First-principles data

- Al3P2As(11-20) slab (P3m1, no. 156), 5.9 Å thick layer: AM05 calculated Eg 0.3 eV